First-principles data

Crystal  Space group  Case  Method  Remark  Result
cubic Ir  No. 225  freestanding (110) thin film (t = 0.68 nm), 5 layers of atoms, upper face decorated with ordered hydrogen adatoms at an areal density of 9.5 nm⁻²  r2SCAN  magnetic here, unlike the bulk, perhaps spuriously; functionals differ widely on its moments  largest atomic magnetic moment 0.37 μB; lowest atomic magnetic moment (negative if opposed to the largest) 0.00 μB; net sum of the atomic magnetic moments (per 6-atom cell) 0.74 μB
clean Ru(0001) surface  -  reaction HfCp(NMe2)3 → C11H22HfN3* + H* (by C-H scission; HfCp(NMe2)3 = (cyclopentadienyl)tris(dimethylamido)hafnium) at a full inhibitor layer of C6H6 (bound by C6H6 → C6H6*; 2.5 per nm²), 10 Pa gas pressure, 1.57 nm² cell  transition-state theory on rev-vdW-DF2//r2SCAN+rVV10  not checked against measurements; includes a rearrangement of the surface; the inhibitors move aside, over an unknown barrier; with estimated vibrations  log10 of the reverse rate constant in s⁻¹ (250 °C) 6.3